Computed values

crystal; case; theory; remark; result
gas-phase reaction Y(NHtBu)3 → Y(NHtBu)2 + NHtBu; -; a collision-limit estimate on ωB97M(2)//PBE0-D3(BJ); not checked against measurements; "maximum possible log10 k∞ at 200 °C, k∞ in s⁻¹ -21.0; maximum possible log10 k∞ at 300 °C, k∞ in s⁻¹ -13.6; maximum possible log10 k∞ at 400 °C, k∞ in s⁻¹ -8.4"
interstitial O2 in low-density a-InGaZnO4 (4.75 g/cm³); void-adjacent site where it sits as triplet O2 in charge state 0, neither O bonded to a metal, EF at the CBM, relative to O2 gas; HSE06 (relaxed in HSE06); "a learned potential made the glass; not checked against measurements, and a related check on crystals missed; without dispersion; one site in one model"; "charged-state formation energy (q = 0) -0.03 eV; charged-state formation energy (q = -1) -0.95 eV; charged-state formation energy (q = -2) -1.13 eV"
wurtzite Al0.75Sc0.25N alloyed with Ga at 16.7% of the cation sites; uniform switching path through layered-hexagonal, (0001) film, ε_biax = -1%, one quasirandom Al28Sc12Ga8N48 cell; r2SCAN+rVV10; -; "½ΔP on switching, c-axis component 124.7 μC/cm2; average anion displacement relative to the cations 1.185 Å; Z* of an anion averaged over its travel -2.96 e"
amorphous Al2O3 with a surface OH density of 7.2 nm⁻²; F atom (bonded to C, and to Al of the surface) of intact adsorbed CH2F2, adsorbed at an areal density of 0.90/nm²; r2SCAN on r2SCAN+rVV10 geometries; "one small patch, and a learned potential made the glass; the surface is metastable, as it has a lower form"; "F Bader charge (ground state) -0.70 e; F Bader charge (core-hole state, incl. hole charge) 0.02 e; gain in QTAIM electron population of the adsorbate due to the core hole (exaggerates the charge transfer) 0.09"